formula	symmetry	system	method	remark	result
clean m-HfO₂(-111)	-	N atom (in C8H24N4Ta; bonded to 2 C and Ta; N-C 1.46 Å, N-Ta 1.99 Å) of the adsorbed product of the step Ta(NMe2)5 → Ta(NMe2)4* + NMe2*, adsorbed at a surface density of 0.76 × 10¹⁴ per cm²	r2SCAN ΔSCF on r2SCAN+rVV10 geometries	its lab check passed, but had no case like this; the product may have lower forms	E_B(N 1s) (adsorbate-free surface E_vac = 0, calibrated to one experimental line) 403.80 eV
zinc-blende ZnS	#216	Nb dopant on a Zn site	HSE06	a charge may not be stable	most positive stable charge 3 e